At the PET-OMAD-S (machine-learned potential) level, trigonal In₂AlP₃ (space group P3m1, No. 156) shows an atomic volume of 23.7 Å³ per atom.
At the GW (G0W0@PBE) level, tetragonal NaGaS₂ (space group I4/mcm, No. 140) shows a computed bandgap energy of 4.00 eV.